Simulation summary

Formula  Space group  Case  Theory  Remark  Effective formation energy at low temperature (stoichiometric crystal) [eV]
Zr4Al3  No. 191  v_{Zr}, Zr sublattice, 2d sites  r²SCAN + dilute-defect thermodynamics  not checked against measurements  3.74
RuSi  Pm-3m  Ru vacancy  RPBE + dilute-defect thermodynamics  not checked against measurements  0.62
Ni5Al3  No. 65  v_{Ni}, Ni 4e site, a < b  r²SCAN + dilute-defect thermodynamics  not checked against measurements  1.23
Al3Hf  No. 139  Hf_{i}, TiAl3-type structure, with off-site displacement of a single Al atom  r²SCAN + dilute-defect thermodynamics  not checked against measurements; may not be converged with the cell's size  1.99
Ni2Si  Pnma  interstitial Si  r²SCAN + dilute-defect thermodynamics  not checked against measurements; a host atom left its site as it relaxed; may depend on the cell's size  4.39
NiSi2  No. 225  Ni_{Si}  r²SCAN + dilute-defect thermodynamics  not checked against measurements; the real crystal may never be dilute in its defects  1.31
CaSi2  R-3m  off-center Si on Ca's site  PBEsol + dilute-defect thermodynamics  not checked against measurements  1.27
ZrSi2  Cmcm  Si on Zr's site  r²SCAN + dilute-defect thermodynamics  not checked against measurements  1.81
LaSi2  I41/amd  Si vacancy  PBEsol + dilute-defect thermodynamics  not checked against measurements  1.02
Al3Ni  No. 62  v_{Al}, aluminum site at Wyckoff position 4c  r²SCAN + dilute-defect thermodynamics  not checked against measurements  1.50
HfSi  No. 62  v_{Si}  PBEsol + dilute-defect thermodynamics  not checked against measurements  2.29
LuSi  No. 63  Lu_{Si}  PBEsol + dilute-defect thermodynamics  not checked against measurements  4.57
Al2Sc  Fd-3m  interstitial Sc, having pushed one Al off its site  r²SCAN + dilute-defect thermodynamics  not checked against measurements  4.74
Al2Ti  No. 65  v_{Al}, Al(2d), setting with a < b  RPBE + dilute-defect thermodynamics  not checked against measurements  1.60
Pt2Al3  P-3m1  interstitial Al  PBEsol + dilute-defect thermodynamics  not checked against measurements  1.24
Pd2Si  No. 189  v_{Si}, silicon site at Wyckoff position 2c  PBEsol + dilute-defect thermodynamics  not checked against measurements; the crystal distorts easily, so it may depend on the cell; a host atom left its site as it relaxed; may depend on the cell's size  1.72
Al4Ca  I4/mmm  off-center Ca on Al's site, the 4e Al site  PBEsol + dilute-defect thermodynamics  not checked against measurements; may depend on the cell's size  3.70
Al3Zr  No. 139  Zr_{Al}, Al site, Wyckoff position 4d, Al3Zr-type (D0_23)  PBEsol + dilute-defect thermodynamics  not checked against measurements  1.95
Rh2Si  No. 62  v_{Rh}, Rh 4c site with nearest-neighbor Si at 2.47 Å  PBEsol + dilute-defect thermodynamics  not checked against measurements  1.59
VSi2  No. 180  Va_{Si}  r²SCAN + dilute-defect thermodynamics  not checked against measurements  2.21
Al3Nb  No. 139  v_{Al}, Al 2b site, D0_22 structure  RPBE + dilute-defect thermodynamics  not checked against measurements  1.65
Ru2Al3  No. 139  Ru_{Al}, crystallographic Al site with multiplicity 4 and Wyckoff letter e  RPBE + dilute-defect thermodynamics  not checked against measurements; it's magnetic in only some functionals  1.79
ScSi  No. 63  Sc_{i}  PBEsol + dilute-defect thermodynamics  not checked against measurements  5.48
TiSi2  Cmcm  Si on Ti's site  PBEsol + dilute-defect thermodynamics  not checked against measurements  2.60
Al5Mo  No. 167  Mo_{i}  RPBE + dilute-defect thermodynamics  not checked against measurements; a host atom left its site as it relaxed; may depend on the cell's size  5.99
Al3Ta  I4/mmm  Ta vacancy, D022 structure  PBEsol + dilute-defect thermodynamics  not checked against measurements  1.29
Al3Ti  No. 139  Ti_{i}, tetragonal D0_22-ordered, space group I4/mmm (No. 139)  RPBE + dilute-defect thermodynamics  not checked against measurements; a host atom left its site as it relaxed; may not be converged with the cell's size  3.87
PtAl2  Fm-3m  interstitial Al  PBEsol + dilute-defect thermodynamics  not checked against measurements  0.40
Al2La  No. 227  La_{Al}  r²SCAN + dilute-defect thermodynamics  not checked against measurements  2.19
NiSi  No. 62  v_{Ni}  r²SCAN + dilute-defect thermodynamics  not checked against measurements  1.38
CuAl  No. 12  Cu_{Al}, Al site, Wyckoff position 2d, β = 125°  r²SCAN + dilute-defect thermodynamics  not checked against measurements  0.44
Cu3Al  No. 59  v_{Al}, cell chosen so that a < b  RPBE + dilute-defect thermodynamics  not checked against measurements  1.31